Calculated properties

With PBEsol with a finer k-mesh on r2SCAN+rVV10 geometries, we obtain for the W/o-HfO2/W stack in short circuit ((001)-oriented Pca2_1 film, (110)-oriented metal) (8 cation planes thick, bcc W strained to fit the film, abrupt single-domain model, polarization counted from cubic fluorite, with 1 O removed for each outermost cation at its top interface) (remark: not checked against measurements) an energy difference between the two polarisation directions (upward minus downward) of 0.50 J m-2.